Formula, Case, Theory, Remark, Mean Se nearest-neighbour bond length [Å], Shortest Se nearest-neighbor distance [Å], Longest bond length around Se [Å], Se off-centering distance [Å], Average bond length of the replaced host atom before doping [Å], Mean lattice strain Δa/a on cell relaxation [%]
In2O3 (Ia-3) with Se on 3.12% of the In sites (9.5×10²⁰ cm⁻³), "periodic array of neutral dopants, site beside 6 O, at the undoped r2SCAN lattice, site symmetry 1", DFT (r2SCAN), "not checked against measurements; another form is close in energy, and other methods may prefer it", 2.148, 1.783, 2.687, 0.25, 2.189, 0.194